Calculated properties

diamond(111) with one H on each top C atom, etch step (*C)3CH + NF2(g) → (*C)3C• + NHF2(g) (NF2• taking H), supercell cross-section 0.88 nm² by r2SCAN+rVV10 (remark: not checked against measurements) => ΔE (separated reactants → separated products) 1.14 eV, ΔE_rxn from isolated reactants to adsorbed products (before desorption) 0.67 eV, energy required to desorb the volatile reaction product 0.47 eV